ordered inverse spinel Zn2SnO4 (P4_122), Sn_{Zn}, 4a site at (0, 0.22, 0); hybrid DFT (HSE06) (remark: further charges may be stable); transition level above valence band (+2/+1): 3.21 eV; transition level below conduction band (+2/+1): 0.11 eV; transition level above valence band (+1/0): 3.29 eV; transition level below conduction band (+1/0): 0.03 eV